First-principles data

[DFT (r2SCAN)] Mg3TeO6 (R3): V/N = 11 Å³/atom
[DFT (r2SCAN)] Ta4Si5As3 (P4mm): calculated band gap = 0.0 eV